Crystal  Symmetry  System  Functional  Result
trigonal GaAlNAs  P3m1, no. 156  -1.5% strain applied along the [0001] axis  PET-OMat-S (machine-learned potential)  mean atomic volume 16 A^3/atom
Ag5Cl4Br  I4/mmm  -  PBEsol  hole eff. mass (directional harmonic avg.) 0.490 m_0; GH 8.38 GPa; E_Hill 23.93 GPa; C11 64.69 GPa; C12 54.30 GPa